First-principles data

crystal, symmetry, case, method, average electron effective mass [m_0]
beta-Sn3N4, P63/m, -, SCAN, 0.10
MgZr2O5, Cmcm, -, PBEsol, 1.50
GaIn₃Se₃Te, P3m1, -1.2% biaxial strain in the (0001) plane, PBE+D3(BJ), 0.08
S₄Se₂Sn₃, -, "two-dimensional (2D) nanosheet, +1.5% uniaxial strain in its plane, at right angles to a shortest lattice vector", PBE+D3, 0.35
BaCaO₆TiZr, F4̄3m, -, PBE, 0.62
AlIn₃N₆Sc₂, Fmmm, +1.5% shear strain between [010] and [001], r2SCAN, 0.16
matlockite (PbFCl), P4/nmm, at 2 GPa, PBEsol, 0.40
antimony triiodide, -, two-dimensional (2D) nanosheet, LDA, 0.30